Calculations on a neutral chlorine vacancy (site 1 of 3) in monoclinic stannous chloride (SnCl$_{2}$) (#12) (periodic cell with 27 atoms) with rVV10 yield an average outward displacement of the defect's nearest neighbors of -0.306 Å and a largest atomic shift in the host crystal of 0.762 Å.

Calculations on a neutral calcium vacancy in rhombohedral SrCaSSe (#160) (periodic cell with 28 atoms) with DFT (r2SCAN) yield an average outward displacement of the defect's nearest neighbors of 0.123 Å and a largest atomic shift in the host crystal of 0.186 Å.

Calculations on a neutral Ni vacancy (site 1 of 2) in MnNi6Zn (P-6m2) (24-atom cell) with DFT (r2SCAN) yield an average outward displacement of the defect's nearest neighbors of -0.017 Å and a largest atomic shift in the host crystal of 0.114 Å.

With DFT (r2SCAN), we obtain for a neutral silicon vacancy in tetragonal yttrium copper silicide YCuSi (#129) (periodic cell with 24 atoms) an average outward displacement of the defect's nearest neighbors of 0.034 Å and a largest atomic shift in the host crystal of 0.116 Å.

Calculations on a neutral lithium vacancy in tetragonal lithium palladium hydride LiPdH (#123) (periodic cell with 48 atoms) with DFT (r2SCAN) yield an average outward displacement of the defect's nearest neighbors of -0.056 Å and a largest atomic shift in the host crystal of 0.222 Å.

Calculations on a neutral antimony vacancy in monoclinic Sc$_{6}$Sb$_{2}$As$_{3}$Te (#12) (periodic cell with 36 atoms) with DFT (r2SCAN) yield an average outward displacement of the defect's nearest neighbors of 0.053 Å and a largest atomic shift in the host crystal of 0.064 Å.

Calculations on a neutral zinc vacancy in orthorhombic CdZnSeTe (#24) (periodic cell with 32 atoms) with DFT (r2SCAN) yield an average outward displacement of the defect's nearest neighbors of -0.119 Å and a largest atomic shift in the host crystal of 0.199 Å.

With r2SCAN+rVV10, we obtain for neutral antisite tantalum on the molybdenum sublattice in trigonal TaMoS$_{3}$Se (#164) (periodic cell with 36 atoms) an average outward displacement of the defect's nearest neighbors of 0.025 Å and a largest atomic shift in the host crystal of 0.030 Å.

With DFT (r2SCAN), we obtain for a neutral Pt vacancy in La2YPt2 (P4/mbm) (30-atom cell) an average outward displacement of the defect's nearest neighbors of 0.055 Å and a largest atomic shift in the host crystal of 0.095 Å.

Calculations on a neutral indium vacancy (site 5 of 6) in trigonal In$_{3}$PSb$_{2}$ (#156) (periodic cell with 36 atoms) with DFT (r2SCAN) yield an average outward displacement of the defect's nearest neighbors of -0.678 Å and a largest atomic shift in the host crystal of 2.437 Å.

Calculations on neutral antisite sulfur on the copper sublattice in hexagonal potassium copper sulfide KCuS (#194) (periodic cell with 24 atoms) with DFT (r2SCAN) yield an average outward displacement of the defect's nearest neighbors of 0.260 Å and a largest atomic shift in the host crystal of 0.350 Å.

With DFT (r2SCAN), we obtain for a neutral palladium vacancy in cubic palladium bismuth sulfide Pd$_{3}$Bi$_{2}$S$_{2}$ (#199) (periodic cell with 28 atoms) an average outward displacement of the defect's nearest neighbors of -0.214 Å and a largest atomic shift in the host crystal of 0.386 Å.